Ti3MoB4 [R-3m], on the lattice of Ti3CrB4 by r2SCAN → N(E) within ~0.2 eV of E_F 0.359 states/eV per atom
CaYZn2Ga2 [P-3m1, trigonal], biaxially strained by +1% in the (0001) plane by LDA → N(E) within ~0.2 eV of E_F 0.417 states/eV per atom
Rh4Ni2Pd3 [Immm, orthorhombic] by r2SCAN → N(E) within ~0.2 eV of E_F 0.893 states/eV per atom, spin polarisation of the electronic states near the Fermi level -27.88 %, maximum site-projected spin moment 1.043 Bohr magnetons
TiRe2S4Se2 [P3m1], at 2 GPa by r²SCAN+D3(BJ) → N(E) within ~0.2 eV of E_F 0.571 states/eV per atom
Bi2SbS [R-3m, rhombohedral] by HSE06 (remark: doubtful) → N(E) within ~0.2 eV of E_F 0.516 states/eV per atom, average Fermi velocity 9.727 10⁵ m/s
InAu2Sb [P4/mmm, tetragonal], uniaxial strain ∥ [100]: +1% by PBEsol → N(E) within ~0.2 eV of E_F 0.394 states/eV per atom, average Fermi velocity 10.65 10⁵ m/s
Ta2TiSiC4 [P3m1] by PBEsol → N(E) within ~0.2 eV of E_F 0.456 states/eV per atom, Voigt–Reuss–Hill shear modulus 60.66 GPa, polycrystalline Young's modulus (Hill) 165.3 GPa, second-order elastic constant C11 307.6 GPa, second-order elastic constant C12 136.2 GPa, second-order elastic constant C13 172.1 GPa
TaOsAgO6 [P312, trigonal] by r2SCAN → N(E) within ~0.2 eV of E_F 0.242 states/eV per atom, spin polarisation of the electronic states near the Fermi level 99.81 %, maximum site-projected spin moment 1.597 Bohr magnetons
Nb2AgTe4 [P3m1, trigonal] by vdW-DF3-opt2 → N(E) within ~0.2 eV of E_F 0.637 states/eV per atom
CePt4In [F-43m], -2% biaxial strain in the (001) plane by r²SCAN+SOC (remark: doubtful: the average over energy may be far from the value at the Fermi level itself, and can even change the other way) → N(E) within ~0.2 eV of E_F 0.798 states/eV per atom
Ti2Co4GeAl [P4/mmm] by OFR2 → N(E) within ~0.2 eV of E_F 0.401 states/eV per atom, spin polarisation of the electronic states near the Fermi level 89.73 %, maximum site-projected spin moment 0.884 Bohr magnetons
TaRh3Co3Al [Amm2, orthorhombic], applied [001]–[010] shear of +0.75% by r2SCAN → N(E) within ~0.2 eV of E_F 0.804 states/eV per atom, strain-induced change in total energy 0.255 meV/atom, shear stress component 0.847 GPa
Ru8Cu [I4/mmm, tetragonal] by MS-B86bl → N(E) within ~0.2 eV of E_F 0.882 states/eV per atom
MgZr3N4 [I4/mmm, tetragonal] by LAK → N(E) within ~0.2 eV of E_F 0.216 states/eV per atom
LaRuFeSi2 [I-4m2, tetragonal] by PBEsol → N(E) within ~0.2 eV of E_F 0.589 states/eV per atom, Voigt–Reuss–Hill shear modulus 74.56 GPa, polycrystalline Young's modulus (Hill) 188.1 GPa, second-order elastic constant C11 238.0 GPa, second-order elastic constant C12 117.5 GPa, second-order elastic constant C13 82.96 GPa
MnFe3PtNi3 [Imm2, orthorhombic], biaxially strained by +0.5% in the (001) plane by vdW-DF2 → N(E) within ~0.2 eV of E_F 1.074 states/eV per atom, spin polarisation of the electronic states near the Fermi level -19.44 %, maximum site-projected spin moment 2.972 Bohr magnetons
Fe6CdSi [R-3m, rhombohedral], ferromagnetic by PBEsol → N(E) within ~0.2 eV of E_F 0.884 states/eV per atom, spin polarisation of the electronic states near the Fermi level -41.28 %, maximum site-projected spin moment 2.379 Bohr magnetons
Mg4In3Sn [P4/mmm], on the lattice of Mg4In3Ga by HSE06 (remark: doubtful) → N(E) within ~0.2 eV of E_F 0.313 states/eV per atom
ZrW2NbC4 [C2/m, monoclinic], (001) in-plane biaxial strain of +2.4%, no out-of-plane cell relaxation by AM05 → N(E) within ~0.2 eV of E_F 0.296 states/eV per atom
PdPt2Sb2 [R-3m] by revTPSS → N(E) within ~0.2 eV of E_F 0.366 states/eV per atom
Ca2Pt2Al [Immm, orthorhombic], ε = +1.5% along [001], all other strain components zero by BLYP → N(E) within ~0.2 eV of E_F 0.435 states/eV per atom, strain-induced change in total energy 1.670 meV/atom, σ_uniaxial (tensile > 0) 1.422 GPa
Mn2CoZnC [P4/mmm] by vdW-DF-cx → N(E) within ~0.2 eV of E_F 0.983 states/eV per atom, spin polarisation of the electronic states near the Fermi level -27.43 %, maximum site-projected spin moment 2.073 Bohr magnetons
Y4STe5 [C2/m] by BEEF-vdW → N(E) within ~0.2 eV of E_F 0.184 states/eV per atom
MnFe2Ni [P4/mmm], +1.6% biaxial strain in the (001) plane, other dimensions held by HSE06 → N(E) within ~0.2 eV of E_F 0.312 states/eV per atom, spin polarisation of the electronic states near the Fermi level -31.64 %, maximum site-projected spin moment 3.440 Bohr magnetons
GeSiC [P-3m1] by r2SCAN → N(E) within ~0.2 eV of E_F 0.164 states/eV per atom
YNiCu [Pmma] by HISS → N(E) within ~0.2 eV of E_F 0.427 states/eV per atom
CuAg2Sn4 [C2/m, monoclinic] by r²SCAN+rVV10 → N(E) within ~0.2 eV of E_F 0.341 states/eV per atom
Ru3Cu2 [R-3m, rhombohedral] by PBEsol → N(E) within ~0.2 eV of E_F 1.190 states/eV per atom, Voigt–Reuss–Hill shear modulus 107.7 GPa, polycrystalline Young's modulus (Hill) 282.4 GPa, second-order elastic constant C11 447.1 GPa, second-order elastic constant C12 209.3 GPa, second-order elastic constant C13 133.6 GPa
BaHfPd2Sb2 [P-3m1] by MS-PBEl → N(E) within ~0.2 eV of E_F 0.382 states/eV per atom
MgLa3O [Pm-3m, cubic], external pressure of 1 GPa by r2SCAN → N(E) within ~0.2 eV of E_F 0.713 states/eV per atom
Fe3Ni2 [R-3m] by SCAN+rVV10 → N(E) within ~0.2 eV of E_F 0.884 states/eV per atom, spin polarisation of the electronic states near the Fermi level -68.87 %, maximum site-projected spin moment 2.836 Bohr magnetons [experiment: Fe0.6Ni0.4 (alloy, Fm-3m): ordered moment 2.44 μB (polycrystal, for Fe, 298 K, disordered, neutron scattering)]
EuAgGa3 [I4mm, tetragonal] by PBEsol+SOC (remark: not the ground state) → N(E) within ~0.2 eV of E_F 1.113 states/eV per atom, maximum site-projected spin moment 6.472 Bohr magnetons, magnitude of the largest atomic orbital magnetic moment 0.423 Bohr magnetons